Calculated properties

Mg4Au2In (R-3m) was studied in r2SCAN meta-GGA, where its interband ε2 (3 eV) equals 5.1 and its interband ε2 (5 eV) equals 2.9. PaHCl2 (P63/mmc) was studied in r2SCAN+rVV10, where its interband ε2 (0.5 eV) equals 8.0, its interband ε2 (0.75 eV) equals 11, its interband ε2 (1 eV) equals 18, its interband ε2 (1.25 eV) equals 5.4, its interband ε2 (1.5 eV) equals 2.7 and its interband ε2 (2 eV) equals 1.2. Within r2SCAN meta-GGA, Pd2Au2Sn (Imma) is found to have an interband ε2 (3 eV) of 10 and an interband ε2 (5 eV) of 6.1. Within r2SCAN meta-GGA, Ta4GeB3 (P63/mmc) is found to have an interband ε2 (0.5 eV) of 31, an interband ε2 (0.75 eV) of 30, an interband ε2 (1 eV) of 32, an interband ε2 (1.25 eV) of 32, an interband ε2 (1.5 eV) of 28 and an interband ε2 (2 eV) of 17. Within r2SCAN meta-GGA, Pd9Ag2Sb (P4/mmm) is found to have an interband ε2 (0.5 eV) of 176, an interband ε2 (0.75 eV) of 80, an interband ε2 (1 eV) of 48, an interband ε2 (1.25 eV) of 32, an interband ε2 (1.5 eV) of 27 and an interband ε2 (2 eV) of 18. Sr2Ag3Ga5 (P-4m2) was studied in r2SCAN meta-GGA, where its interband ε2 (0.5 eV) equals 59, its interband ε2 (0.75 eV) equals 34, its interband ε2 (1 eV) equals 36, its interband ε2 (1.25 eV) equals 22, its interband ε2 (1.5 eV) equals 27 and its interband ε2 (2 eV) equals 16. Within r2SCAN meta-GGA, MgRh4Ir3 (C2/m) is found to have an interband ε2 (0.5 eV) of 185, an interband ε2 (0.75 eV) of 127, an interband ε2 (1 eV) of 92, an interband ε2 (1.25 eV) of 67, an interband ε2 (1.5 eV) of 49 and an interband ε2 (2 eV) of 31. Within r2SCAN meta-GGA, Mg15Hf (P-6m2) is found to have an interband ε2 (0.5 eV) of 165, an interband ε2 (0.75 eV) of 125, an interband ε2 (1 eV) of 74, an interband ε2 (1.25 eV) of 45, an interband ε2 (1.5 eV) of 33 and an interband ε2 (2 eV) of 15.